crystal & symmetry & system & theory & remark & formation energy [eV/atom] \\
\hline
SnTi2MoS8 & P3m1, No. 156 & - & optB88-vdW & - & -1.1 \\
InGaSbI & P3m1, No. 156 & - & rev-vdW-DF2 & - & -0.1 \\
Hf2CTe2 & I4/mmm, No. 139 & - & MACE-MPA-0 (machine-learned potential) & doubtful: it includes the strain energy of another functional's geometry & -0.6 \\
Pb3Hg2Se5 & C2/m, No. 12 & - & vdW-DF-cx & - & -0.5 \\
Ru2Co3Ni3 & P4mm, No. 99 & - & r2SCAN & doubtful: it includes the strain energy of another functional's geometry & 0.1 \\
InGa5N6 & Cm, No. 8 & - & RPBE & doubtful: it includes the strain energy of another functional's geometry & -0.2 \\
BaLa2Cu2O6 & I4/mmm, No. 139 & - & PBEsol & - & -2.3 \\
ScYAl2O6 & R3, No. 146 & - & SevenNet-0 (machine-learned potential) & - & -3.3 \\
RuNiAl3 & I4mm, No. 107 & - & PBEsol & doubtful: it includes the strain energy of another functional's geometry & -0.6 \\
YIn3N4 & Cmmm, No. 65 & - & LDA & - & -0.7 \\
VNbO4 & I41md & spins ferromagnetic & r2SCAN & doubtful: it includes the strain energy of another functional's geometry & -2.7 \\
CoAg3 & R-3m, No. 166 & - & AM05 & - & 0.3 \\